DFT results

compound & symmetry & case & theory & remark & adsorption energy of CO by RPBE [eV] \\
\hline
orthorhombic RhMo$_2$B$_2$ & Pnnm & (221) face, slab: large & RPBE & - & -1.62 \\
monoclinic CdCu$_2$SiTe$_3$Se & Cm & (010) face & RPBE & relaxed again to a volume 9% larger than its try's & -0.61 \\
tetragonal Y$_5$SbTe$_4$ & I4/mmm & (001) face & RPBE & - & -0.58 \\
orthorhombic Rh$_5$BaSb$_3$ & Cmcm & (001) face & RPBE & - & -2.32 \\
Heusler GaNbNi$_2$ & Fm-3m & (110) face & RPBE & - & -1.98 \\
trigonal Ti$_4$Sc$_2$O$_9$ & P-3c1 & (01-12) face, slab: large & RPBE & - & -0.863 \\
FeB-type TiB & - & (101) face, slab: large & RPBE & - & -2.93 \\
monoclinic CuPt$_5$Mg$_6$ & P2/m & - & RPBE & - & -1.056 \\
rhombohedral Mo$_2$Ta$_2$C$_3$ & R-3m & (0001) face, slab: large & RPBE & - & -1.752 \\
orthorhombic AuK$_3$Si$_4$ & Pmmn & (110) face & RPBE & relaxed again to a volume 9% larger than its try's & -0.23 \\
monoclinic ZrHf$_2$C$_2$ & C2/m & slab: large & RPBE & - & -3.275 \\
CuV2Te4 & Pm & (10-1) surface & RPBE & - & -0.888 \\
Tb2FeC4 & #72 & (010)-oriented surface & RPBE & - & -0.93 \\
tetragonal InMoTi$_2$ & P4/mmm & (001) face & RPBE & - & -2.786 \\
orthorhombic In$_3$PS$_2$ & Immm & (011) face & RPBE & - & -0.02 \\
tetragonal Zr$_8$N$_5$ & P-4m2 & (112) face, slab: large & RPBE & - & -2.954 \\